Calculated properties

Sc6As3TeSe2 (C2/m); DFT (r2SCAN); near-Fermi-level density of states (DOS, window half-width ≈ 0.4 eV) 0.437 states/eV per atom; highest Γ-point phonon frequency of the simulation cell 274.9 cm^-1; ΔH_mix relative to Sc2AsSe (R-3m) and Sc2AsTe (R-3m) 13.20 meV per atom